formula  symmetry  functional  density of states within about 0.2 eV of the Fermi level [states/eV per atom]  mean Fermi velocity [10⁵ m/s]
cubic TiNb  Fd-3m  LAK  1.941  2.940